Computed values

formula, space group, case, functional, strain normal to the (001) plane [%]
CdH₅Rb₃, "I4/mcm, No. 140", "biaxial ε∥ = +0.8%, (001) plane", r2SCAN, -0.551
Cu₂GeMgTe₄, "I4̄2m, No. 121", "biaxial ε∥ = +3%, (001) plane", r2SCAN, -3.682
BaGeIr, "P4/nmm, No. 129", "biaxial ε∥ = +3%, (001) plane", PBEsol, -12.06
GeLaPRu₂, "I4mm, No. 107", "biaxial ε∥ = -1%, (001) plane", r2SCAN, 1.159
NNb, "I4₁md, No. 109", "biaxial ε∥ = +2.4%, (001) plane", r2SCAN, -1.046
Al₅P₄Sb, "I4̄, No. 82", "biaxial ε∥ = -4.5%, (001) plane", r2SCAN, 4.141
Ge₂HfNi₂Pd, "P4mm, No. 99", "biaxial ε∥ = +2%, (001) plane", r2SCAN, -2.373
AlInSb₂, "P4̄m2, No. 115", "biaxial ε∥ = -1%, (001) plane", r2SCAN, 0.987
CuMnZn₆, "P4/mmm, No. 123", "biaxial ε∥ = -2%, (001) plane", r2SCAN, 4.429
Cs2K2Mg4SbAs3, I4mm, +0.75% biaxial strain in the (001) plane, HSE06, -0.819
NbMoN, P4/nmm, -1% biaxial strain in the (001) plane, r2SCAN, 0.660
AlGa₃N₄, "I4̄2m, No. 121", "biaxial ε∥ = +1.2%, (001) plane", r2SCAN, -1.294